Simulation summary

hybrid DFT (HSE06) predicts that substitutional nickel on the zinc site in intermetallic Mg₂LaZn₃ (P6/mmm) (sublattice concentration 1/18) has a density of states within about 0.4 eV of the Fermi level of 0.393 states/eV per atom.
hybrid DFT (HSE06) predicts that a neutral vacancy on the carbon sublattice (next to 1 Si) in GeSiCSn (Pm) (supercell size: 32 atoms) has a density of states within about 0.4 eV of the Fermi level of 0.125 states/eV per atom.
hybrid DFT (HSE06) predicts that Ti3IrPdIn3 (P-6) has a density of states within about 0.4 eV of the Fermi level of 0.506 states/eV per atom.
r²SCAN+rVV10 predicts that intermetallic ZrCo₄Au (F4̄3m) has a density of states within about 0.4 eV of the Fermi level of 0.988 states/eV per atom, a spin polarisation near the Fermi level of -55.70 % and a largest spin moment on one atom of 1.808 μB.